Simulation summary

DFT-r2SCAN gives hexagonal close-packed Y a D(E) averaged from about 0.2 eV below to about 0.2 eV above E$_F$ of 1.865 states/eV per atom, a free-carrier plasma energy averaged over all directions of 3.926 eV, an intraband plasma frequency ω$_p$ (E ∥ ab) of 3.229 eV, a c-axis unscreened plasma energy of 5.038 eV, a product of resistivity and electron mean free path, averaged over directions of 10.76 10⁻¹⁶ Ω m² and an in-plane ρ$_0$ × λ (⊥ c) of 16.37 10⁻¹⁶ Ω m².